First-principles data

Formula & Symmetry & Method & Electron band mass [m_0] \\
\hline
triclinic C$_{24}$H$_{36}$N$_2$O$_6$ & P$\bar{1}$ & r2SCAN+rVV10 & 3.90 \\
CaZnPBr & R-3m & r2SCAN+rVV10 & 0.30 \\